Calculated properties

With r²SCAN, we obtain for Li2Ti2VN5 (space group P-1) a calculated direct gap E_g^dir of 1.34 eV.